With DFT-PBEsol, we obtain for adsorbed atomic Cl on the (111) surface of Ir [Fm-3m] (unreconstructed, with the B step (close-packed, with a triangular microfacet), on the vicinal (332) surface with terraces 12.5 Å wide, one Cl per 8.1 Å of step, with Cl at the step, bonded to 1 Ir of the step's edge and 1 Ir of the terrace) a height above the unrelaxed step edge of 0.21 Å, an offset from the unrelaxed step edge towards the lower terrace of 2.35 Å and a shortest Cl-Ir distance of 2.40 Å.